DFT results

r2SCAN+rVV10 run on P on In's site in free-standing monolayer InSe (remark: such values missed their lab check) finished: acceptor ionization energy (−1/0) = 2.23 eV, Ec − ε(−1/0) = -0.16 eV, vacuum-aligned ε(0/-1) = -4.04 eV, ε(−2/−1) − Ev = 2.44 eV, Ec − ε(−2/−1) = -0.37 eV, vacuum-aligned ε(-1/-2) = -3.83 eV